Computed values

Tc_Al in alpha-Al2O3 (R-3c) (charge -1, spin 1/2, about C3 symmetry, nucleus: Tc with 6 O at 2.07 to 2.10 Å, part of the defect and with the most spin) was studied in PBEsol on HSE06 geometries (remark: transition-metal guests' couplings missed their lab check; the orbital term is left out, and may be large), where its a_iso for technetium-99 equals -216 MHz and its ⁹⁹Tc dipolar hyperfine constant b (A∥ = a + 2b) equals 124 MHz.